Simulation summary

At the ωB97X-D3(BJ) level, the reactant complex of the gas-phase protolysis InCl3 + CH3C(O)OH → In(CH3C(O)O)Cl2 + HCl (singlet) shows a In-Cl distance (bond that the reaction breaks) of 2.36 Å, a In-Cl Mayer bond order (bond that the reaction breaks) of 0.82, a H-O distance (bond that the reaction breaks) of 0.99 Å, a H-O Mayer bond order (bond that the reaction breaks) of 0.87, a In-O distance (bond that the reaction forms) of 2.20 Å and a In-O Mayer bond order (bond that the reaction forms) of 0.36. According to ωB97X-D3(BJ), gaseous InCl2(hfac)⁻ (doublet, anion of: dichloro(hexafluoroacetylacetonato)indium) has a In-Cl distance (center to ligand) of 2.340 Å, a In-O distance (center to ligand) of 2.046 Å, a Cl-In-Cl angle of 112 degrees, a Cl-In-O angle of 112 degrees and a O-In-O angle of 96 degrees.